tetragonal NbTiBa2O6 in P4/mmm was studied in MACE-MPA-0 (machine-learned potential), where its atomic volume equals 13.8 A^3/atom.

Within r2SCAN, the (101) facet of tetragonal Au4Pt in I4/m (6.9 Å thick film) is found to have a surface energy per unit area of 1.26 J m⁻².

trigonal CoIrSrO6 in P312 was studied in r2SCAN (remark: without LO-TO splitting), where its highest phonon wavenumber at q = 0 (without LO–TO splitting) equals 733 1/cm.

The (11-20) surface of AgCu2 in P-3m1 (5.4 Å film) was studied in LDA, where its surface energy per unit area equals 1.91 J m⁻².